DFT results

1. GeTaVS6, sheet, +3% uniaxial strain in its plane, at right angles to a shortest lattice vector: DFT (PBE) electron affinity 5.52 eV
2. ZrS2, two-dimensional crystal, both in-plane lattice constants changed by +2%: DFT (r2SCAN) electron affinity 5.13 eV
3. Zr2P2ClBr, sheet: optB88-vdW (remark: doubtful) electron affinity 4.20 eV
4. SnO, two-dimensional crystal: DFT (PBEsol) electron affinity 2.52 eV
5. BaPbSn2F8, two-dimensional crystal: DFT (PBE) electron affinity 1.67 eV
6. SnHfS2Se2, sheet: hybrid DFT (HSE06) (remark: doubtful) electron affinity 6.09 eV
7. SnS2, two-dimensional crystal, both in-plane lattice constants changed by +4.5%: DFT (LDA) electron affinity 5.61 eV
8. InGe2SbS5, two-dimensional crystal, both in-plane lattice constants changed by +2.4%: DFT (PBE) (remark: doubtful) electron affinity 5.00 eV
9. BiSbSeTe2, two-dimensional crystal, both in-plane lattice constants changed by +2%: hybrid DFT (HSE06) (remark: doubtful) electron affinity 4.60 eV
10. GeSb2Se2Te2, two-dimensional crystal: DFT (LDA) (remark: doubtful) electron affinity 4.38 eV
11. Ga4Te2SeS, two-dimensional crystal, uniaxial ε = +2% along the shortest lattice translation: HSE06@PBE (remark: doubtful) electron affinity 3.87 eV
12. ZnO, two-dimensional crystal: PBE+D3 electron affinity 3.30 eV
13. Sb2S3, two-dimensional crystal, +2% in-plane uniaxial strain perpendicular to the shortest lattice vector, other dimensions fixed: DFT (r2SCAN) electron affinity 4.06 eV
14. PbSnO2, two-dimensional crystal: DFT (LDA) electron affinity 2.48 eV
15. LaCl3, sheet: hybrid DFT (HSE06) electron affinity 2.56 eV
16. WMoSe4, two-dimensional crystal, both in-plane lattice constants changed by -2%: SCAN electron affinity 3.75 eV
17. HfPt3Se8, sheet, +1.6% biaxial strain in its plane: DFT (PBE) electron affinity 4.76 eV
18. HfSeTe, two-dimensional crystal, both in-plane lattice constants changed by +1.2%: hybrid DFT (HSE06) electron affinity 4.80 eV
19. PbBr2, two-dimensional crystal, both in-plane lattice constants changed by +2.4%: HSE06@PBE electron affinity 4.04 eV
20. SnGeS2, sheet, +0.75% uniaxial strain in its plane, at right angles to a shortest lattice vector: rev-vdW-DF2 electron affinity 4.03 eV
21. As4P3Br3, two-dimensional crystal, uniaxial ε = +2.4% along the shortest lattice translation: DFT (PBE) (remark: doubtful) electron affinity 4.69 eV
22. ZrSSe, two-dimensional crystal: HSE06@PBE (remark: doubtful) electron affinity 4.67 eV
23. WTe2, two-dimensional crystal, +1.6% in-plane uniaxial strain perpendicular to the shortest lattice vector: DFT (PBEsol) electron affinity 3.64 eV
24. InScSTe2, two-dimensional crystal, both in-plane lattice constants changed by -2%: LAK (remark: doubtful) electron affinity 4.54 eV